Tl<sub>4</sub>Nb<sub>2</sub>S<sub>11</sub> (P-1) by vdW-DF3-opt2 → lattice constant a 7.720 Å, cell length b 8.814 Å, unit cell dimension c 13.256 Å, α 72.94 deg, interaxial angle β 88.58 deg, angle between the a and b axes 86.12 deg